Simulation summary

hybrid DFT (HSE06) gives CrN4Ta2Ti (R3m) a D(E) averaged from about 0.2 eV below to about 0.2 eV above E_F of 0.275 states/eV per atom, a spin polarisation near the Fermi level of -4.03 % and a max. atomic spin moment m_s of 2.568 Bohr magnetons.
DFT-PBEsol predicts that Ca3Mg (Cmcm) has a D(E) averaged from about 0.2 eV below to about 0.2 eV above E_F of 1.296 states/eV per atom.
DFT-PBEsol predicts that CIn2La6 (Fm-3m) (at 1.5 GPa) has a D(E) averaged from about 0.2 eV below to about 0.2 eV above E_F of 0.929 states/eV per atom.
optB88-vdW gives Ni2CuSn (Fm-3m) (+2% uniaxial strain along [110]) a D(E) averaged from about 0.2 eV below to about 0.2 eV above E_F of 0.590 states/eV per atom, an avg. Fermi velocity v_F of 5.727 10⁵ m/s, an E_strained − E_unstrained of 0.863 meV per atom and a stress along the uniaxial loading direction (positive for tension) of 0.720 GPa.
DFT-PBEsol predicts that Mg3Ti4 (I4/mmm) has a D(E) averaged from about 0.2 eV below to about 0.2 eV above E_F of 0.589 states/eV per atom.
SCAN gives Ag8Ni (I4/mmm) (+6.75% shear strain between [001] and [100]) a D(E) averaged from about 0.2 eV below to about 0.2 eV above E_F of 0.321 states/eV per atom.
WC gives Al3Cu3Ru (R3m) a D(E) averaged from about 0.2 eV below to about 0.2 eV above E_F of 0.508 states/eV per atom.
TM gives Ir5Ni3 (I-4m2) a D(E) averaged from about 0.2 eV below to about 0.2 eV above E_F of 1.630 states/eV per atom.
vdW-DF3-opt1 predicts that AlCu2Rh (Pmm2) has a D(E) averaged from about 0.2 eV below to about 0.2 eV above E_F of 0.409 states/eV per atom.
WC+SOC predicts that AsBa2Cu2P (P-6m2) has a D(E) averaged from about 0.2 eV below to about 0.2 eV above E_F of 0.148 states/eV per atom.
DFT (r2SCAN) gives Au3Zr (Pmmn) a D(E) averaged from about 0.2 eV below to about 0.2 eV above E_F of 0.486 states/eV per atom.
DFT-PBEsol predicts that Co2Ni3Pt2 (C2/m) has a D(E) averaged from about 0.2 eV below to about 0.2 eV above E_F of 1.058 states/eV per atom, a spin polarisation near the Fermi level of -67.59 %, a Hill-averaged shear modulus G_H of 108.6 GPa, a polycrystalline Young's modulus (Hill) of 283.8 GPa, a max. atomic spin moment m_s of 1.815 Bohr magnetons and a polycrystalline Poisson's ratio ν (Hill average) of 0.307.
DFT-PBEsol gives RbRuTe2 (C2/c) (at 1.5 GPa) a D(E) averaged from about 0.2 eV below to about 0.2 eV above E_F of 0.610 states/eV per atom.
DFT (LDA) gives Cu8Ru (I4/mmm) a D(E) averaged from about 0.2 eV below to about 0.2 eV above E_F of 0.676 states/eV per atom.
DFT (r2SCAN) predicts that SrHg2InBi (C2/m) (+2% biaxial strain in the (010) plane) has a D(E) averaged from about 0.2 eV below to about 0.2 eV above E_F of 0.256 states/eV per atom and an average in-plane stress (σ_xx + σ_yy)/2 (tensile > 0) of 0.767 GPa.
DFT (r2SCAN) predicts that TiTa7 (P4/mmm) has a D(E) averaged from about 0.2 eV below to about 0.2 eV above E_F of 1.445 states/eV per atom.
DFT (r2SCAN) predicts that Ta2GaC (P63/mmc) (at 15 GPa) has a D(E) averaged from about 0.2 eV below to about 0.2 eV above E_F of 0.320 states/eV per atom.
r²SCAN-L gives SnSi7C2 (Cm) a D(E) averaged from about 0.2 eV below to about 0.2 eV above E_F of 0.028 states/eV per atom.
WC gives AuGa3Zr2 (R-3m) a D(E) averaged from about 0.2 eV below to about 0.2 eV above E_F of 0.522 states/eV per atom.
DFT (LDA) predicts that CoIrLaSi2 (I-4m2) has a D(E) averaged from about 0.2 eV below to about 0.2 eV above E_F of 0.513 states/eV per atom.
DFT (r2SCAN) predicts that Ga5N3P2 (R3m) (+3% biaxial strain in the (0001) plane) has a D(E) averaged from about 0.2 eV below to about 0.2 eV above E_F of 0.040 states/eV per atom, an E_strained − E_unstrained of 20.61 meV per atom and an average in-plane stress (σ_xx + σ_yy)/2 (tensile > 0) of 7.168 GPa.
DFT (r2SCAN) gives Cs2CuH4 (I4/mmm) a D(E) averaged from about 0.2 eV below to about 0.2 eV above E_F of 0.144 states/eV per atom, a spin polarisation near the Fermi level of 19.96 % and a max. atomic spin moment m_s of 0.272 Bohr magnetons.
DFT-PBEsol gives Al5Co4Mn (P4/mmm) (+0.75% uniaxial strain along [100]) a D(E) averaged from about 0.2 eV below to about 0.2 eV above E_F of 0.477 states/eV per atom, a spin polarisation near the Fermi level of -20.36 %, a max. atomic spin moment m_s of 1.922 Bohr magnetons, an E_strained − E_unstrained of 0.453 meV per atom and a stress along the uniaxial loading direction (positive for tension) of 1.683 GPa.
HSE06+D3(BJ) gives S4Se2Ta2W (P-6m2) (-1.5% biaxial strain in the (0001) plane) a D(E) averaged from about 0.2 eV below to about 0.2 eV above E_F of 0.395 states/eV per atom.
HSEsol+SOC gives Cd4SSb2 (I4/mmm) a D(E) averaged from about 0.2 eV below to about 0.2 eV above E_F of 0.271 states/eV per atom.
optB86b-vdW predicts that Cr3Si-type GeV3 (+3% uniaxial strain along [110]) has a D(E) averaged from about 0.2 eV below to about 0.2 eV above E_F of 1.474 states/eV per atom.
DFT (r2SCAN) gives Co8Fe (I4/mmm) (-1.6% uniaxial strain along [100]) a D(E) averaged from about 0.2 eV below to about 0.2 eV above E_F of 0.689 states/eV per atom, a spin polarisation near the Fermi level of -64.19 % and a max. atomic spin moment m_s of 2.805 Bohr magnetons.
MGGAC gives La4OPb2 (I4/mmm) a D(E) averaged from about 0.2 eV below to about 0.2 eV above E_F of 1.164 states/eV per atom.
DFT (r2SCAN) gives MnNi3Pt (I4mm) (on the lattice of MnNi3Co) a D(E) averaged from about 0.2 eV below to about 0.2 eV above E_F of 0.729 states/eV per atom, a spin polarisation near the Fermi level of -61.67 % and a max. atomic spin moment m_s of 3.632 Bohr magnetons.
DFT-PBEsol predicts that AgW (Pm-3m) (at 6 GPa) has a D(E) averaged from about 0.2 eV below to about 0.2 eV above E_F of 1.201 states/eV per atom and an avg. Fermi velocity v_F of 3.975 10⁵ m/s.
DFT (r2SCAN) predicts that GaGdHg (P63/mmc) (+2% uniaxial strain along [1-100]) has a D(E) averaged from about 0.2 eV below to about 0.2 eV above E_F of 0.362 states/eV per atom, a spin polarisation near the Fermi level of 0.88 % and a max. atomic spin moment m_s of 6.954 Bohr magnetons.
r²SCAN-L gives CuGePSe (R3m) (+0.75% biaxial strain in the (10-10) plane) a D(E) averaged from about 0.2 eV below to about 0.2 eV above E_F of 0.154 states/eV per atom and an avg. Fermi velocity v_F of 3.670 10⁵ m/s.